DFT results

compound	symmetry	observed	theory	remark	E_form [eV atom⁻¹]
Ca9Te2SeC9	No. 189	-	r²SCAN	-	-0.72
Cs2ThI6	Fm-3m	-	GGA-PBEsol	-	-1.62
Co3Ru3Ni2Cu6 intermetallic	No. 38	-	N12	doubtful: it includes the strain energy of another functional's geometry	0.15
Ba3Sr2CaO6	P-62m	-	optB88-vdW	doubtful: it includes the strain energy of another functional's geometry	-3.02
orthorhombic CaGe2O5	-	-	r2SCAN+rVV10	-	-2.36
actinium gallium fluoride (AcGaF6)	No. 166	-	HSE	-	-3.58
Mo6MnFeAl4C4	No. 8	-	PET-OMat-S (machine-learned potential)	-	-0.19
cadmium mercury zinc selenide (CdHgZn3Se5)	No. 44	-	GGA-PBEsol	-	-0.53
VNi3 intermetallic	No. 59	-	MS1	doubtful: it includes the strain energy of another functional's geometry	-0.23
MgCu2O3	Pmmn	-	r²SCAN	-	-1.42
Rb4CdZnSn2 intermetallic	No. 12	-	PET-OMAD-S (machine-learned potential)	-	-0.17
yttrium copper selenide (YCuSe2)	No. 10	-	LDA	doubtful: it includes the strain energy of another functional's geometry	-1.24
SrCaRuCuZn6	No. 8	-	MS-B86bl	doubtful: it includes the strain energy of another functional's geometry	-0.11
sodium iron hydride (NaFeH3)	No. 194	-	r²SCAN	doubtful: it includes the strain energy of another functional's geometry	-0.07
Zn2C2P3N	No. 9	-	PET-OMAD-S (machine-learned potential)	-	0.43
La3Cu2Zn intermetallic	No. 123	-	r2SCAN+D4+SOC	doubtful: it includes the strain energy of another functional's geometry	-0.16
Hf4ZrAl intermetallic	No. 174	-	LAK	doubtful: it includes the strain energy of another functional's geometry	-0.09
barium indium germanide (Ba3In2Ge2)	No. 71	-	HSE	doubtful: it includes the strain energy of another functional's geometry	-0.58
Mg2MnCdS2Te2	Cm	-	HSE	-	-1.02
KGeVCl6	No. 149	-	r2SCAN+rVV10	-	-1.57
L12 Ni3Si	-	formation enthalpy -149.1 kJ/mol (298 K)	r²SCAN	-	-0.44
Ti2Ir intermetallic	No. 139	-	mBEEF	doubtful: it includes the strain energy of another functional's geometry	-0.76
potassium lithium hafnium selenide (K2Li2HfSe4)	No. 12	-	r2SCAN+rVV10+SOC	doubtful: it includes the strain energy of another functional's geometry	-1.52
In2AlPSb2	Pm	-	r²SCAN	-	-0.27